First-principles data

Calculations on Co6PdPt (space group No. 225) with r2SCAN yield a bulk modulus K of 204 GPa. With r2SCAN+U, we obtain for NaMnScO3 (space group No. 160) a bulk modulus K of 112 GPa. With r2SCAN, we obtain for a dilute Re impurity in CoNb2N3 (space group No. 189) an E_sol(Re_Co) of 0.09 eV, an enthalpy of solution of Re substituting for Co at the solubility limit of 0.20 eV and a change in supercell volume on replacing one cobalt atom with rhenium of 2.5 Å3. Calculations on Y3InN4 (space group No. 221) with r2SCAN yield a net spin moment of 0.00 Bohr magnetons per atom. Calculations on Mn2Au3Si (space group No. 194) with r2SCAN yield a maximum on-site magnetic moment of 4.17 μB, a spontaneous magnetization of 0.00 T, an absolute value of the spin polarization at EF of 0.00 % and a magnetic energy difference ΔE = E_other − EFM (lowest-energy other order) of -64 meV per magnetic atom. With r2SCAN, we obtain for CeCoB4 (space group I4/mmm) a rigidity modulus of 169.3 GPa and an elastic modulus (E) of 398 GPa. With HSE06, we obtain for Ag10W3O14 (space group P2) a net spin moment of 0.00 Bohr magnetons per atom. With r2SCAN, we obtain for CuGa2Si2N5 (space group P21) a calculated E_gap of 1.73 eV. Calculations on CaPtO2 (space group No. 63) with a learned potential, on a structure that the potential relaxed and DFT didn't yield an equilibrium volume V0 from ML force field relaxation only (no DFT relaxation) of 14.50 Å3/atom, a MLIP formation energy (MLIP-relaxed structure, no DFT relaxation) of -1.819 eV per atom and a machine-learned force field energy above the hull of competing phases (MLFF-optimised geometry, not optimised by DFT) of 152 meV atom⁻¹. Calculations on AgBi2Te4 (space group P1) with r2SCAN+rVV10 yield an enthalpy of formation of -0.19 eV per atom. Calculations on CrMoO4 (space group No. 109) with HSE06 yield an enthalpy of formation of -2.07 eV per atom. With r2SCAN+U, we obtain for Cu3O4 (space group P21/c) an enthalpy of formation of -0.62 eV per atom. Calculations on Ba2SnMo2N4 (space group No. 26) with r2SCAN yield an enthalpy of formation of -0.69 eV per atom. Calculations on Fe2CoSb3 (space group No. 194) with r2SCAN yield a bulk modulus K of 90 GPa. With r2SCAN, we obtain for Ag2MnCO2F5(001) surface (space group No. 2) an ionization potential of 5.88 eV. With r2SCAN+DMFT on the frontier bands at 600 K, paramagnetic, we obtain for V2O3 (space group No. 60) (bands: r2scan, kelvin: 600) a long-lived μ_loc (DMFT, frontier bands) of 2 μB.